triclinic Ag2Au4Pd5 (P-1), (100)-oriented surface, slab thickness = 14.3 Å / DFT-r2SCAN / WF: 4.99 eV
tetragonal ZnTl2F4 (I4/mmm) / DFT (LDA) / ΔE_f: -2.10 eV/atom
monoclinic CsHF (C2/m), neutral vacant H site, 24-atom host supercell / DFT-r2SCAN / calculated maximum bandgap in the neighbourhood of the Fermi energy: 5.080 eV / calculated occupied-unoccupied gap: 0.465 eV
tetragonal SrLi2GeS4 (I-42m), (100)-oriented surface, slab thickness = 6.5 Å / DFT-HSE06 / IP: 7.34 eV
cubic AuBa2Sb (Fm-3m), (110)-oriented surface, slab thickness = 5.7 Å / DFT-HSE06 / calculated band-gap energy: 0.72 eV
Ti6Ir7Al16 (Fm-3m) / r2SCAN-L (remark: doubtful) / electronic DOS in a window of about ±0.4 eV centered on the Fermi energy: 0.518 states/eV per atom
monoclinic Ga2Co (P2_1/m), substitutional Cd impurity at the Ga site (11-fold site), 1 in every 24 substituted / OFR2 (remark: doubtful: it includes the strain energy of another functional's geometry) / substitutional energy: 0.87 eV
A15 SnTa3, substitutional Ni impurity at the Sn site, 1 in every 8 substituted / DFT-HSE06 / substitutional energy: 1.55 eV
SrS3 (P-421m), (100) surface, 16.6 Å film / r2SCAN+D4 / IP: 5.41 eV
monoclinic InMg6Ba2 (C2/m) / PET-OMat-S (machine-learned potential) / ΔE_f: -0.11 eV/atom
monoclinic Cu6PdAg9 (C2/m), two widely spaced dopants / DFT-r2SCAN (remark: doubtful) / electronic DOS in a window of about ±0.4 eV centered on the Fermi energy: 0.254 states/eV per atom
rhombohedral Pd3Mo (R-3m), (11-20)-oriented surface, slab thickness = 4.1 Å / DFT-HSE06 / electronic DOS in a window of about ±0.2 eV centered on the Fermi energy: 0.828 states/eV per atom
monoclinic Al3Ga4N7 (Cm), substitutional Mn impurity at the Al site (site 2 of 3), Mn doping level: 16.7% / PBEsol+DMFT / largest local d moment surviving at long times in the paramagnet: 3.816 μ_B / maximum instantaneous local moment of a d shell: 3.926 μ_B
NiAs-type AlAs, substitutional Cu impurity at the Al site, Cu doping level: 8.33% / TASK / electronic DOS in a window of about ±0.4 eV centered on the Fermi energy: 0.270 states/eV per atom
In2B25P27 (R3m), far pair / GFN1-xTB (tight binding) / pairwise interaction energy ΔE_int (positive = repulsive): -1.071 eV
Hf2Ge (I4/mcm), Al substituting for Ge, 1 in 8 / AM05 / electronic DOS in a window of about ±0.4 eV centered on the Fermi energy: 0.524 states/eV per atom